Computed values

Interstitial C paired with a substitutional C atom in c-Si (charge -1, spin 1/2, about C2v symmetry, nucleus: Si with 4 Si at 2.34 to 2.36 Å, 5.49 Å from the atom with the most spin, mean of 4 alike) was studied in DD-PBE0 on HSE06 geometries (remark: the isotropic part lacks core polarization), where its Fermi-contact hyperfine coupling a for silicon-29 equals -10.7 MHz and its ²⁹Si anisotropic HFCC A_aniso (A∥ = A_iso + 2A_aniso) equals -0.92 MHz.
Within DFT-HSE06, interstitial H paired with a substitutional N impurity at the C site in 4H-SiC (4H polytype, charge +1, spin 1/2, on the quasi-cubic site of C, about Cs symmetry, nucleus: Si with 4 C at 1.88 to 1.90 Å, 3.94 Å from the atom with the most spin, mean of 2 alike) (remark: this charge is never the stable one; the isotropic part lacks core polarization) is found to have a Fermi-contact hyperfine coupling a for silicon-29 of -28.0 MHz and a ²⁹Si anisotropic HFCC A_aniso (A∥ = A_iso + 2A_aniso) of -4.29 MHz.
Within DFT-HSE06, a substitutional As impurity at the N site in beta-Si3N4 [P6_3/m] (charge -1, spin 1/2, on the N site with 3 Si at a mean 1.74 Å, about C1 symmetry, nucleus: Si with 4 N at 1.72 to 1.80 Å and 1 Si at 2.44 Å, 2.44 Å from the atom with the most spin) (remark: this charge is never the stable one; the isotropic part lacks core polarization) is found to have a Fermi-contact hyperfine coupling a for silicon-29 of -33.7 MHz and a ²⁹Si anisotropic HFCC A_aniso (A∥ = A_iso + 2A_aniso) of -16.9 MHz.
Within DFT-HSE06, interstitial N in α-quartz SiO2 [P3221] (charge 0, spin 1/2, about C1 symmetry, nucleus: Si with 3 O at 1.60 to 1.61 Å and 1 N at 1.74 Å, 2.41 Å from the atom with the most spin) (remark: the isotropic part lacks core polarization) is found to have a Fermi-contact hyperfine coupling a for silicon-29 of 17.0 MHz and a ²⁹Si anisotropic HFCC A_aniso (A∥ = A_iso + 2A_aniso) of 0.95 MHz.